First-principles data

Within DFT (PBE), Al<sub>3</sub>GaN<sub>10</sub>Sc<sub>6</sub> [Amm2] is found to have a harmonic mean of the directional hole effective masses of 0.326 m_0 and an E<sub>mix</sub> (ref. Sc<sub>3</sub>Ga<sub>2</sub>N<sub>5</sub> and Sc<sub>3</sub>Al<sub>2</sub>N<sub>5</sub>, both I4/mmm) of 0.732 meV/atom.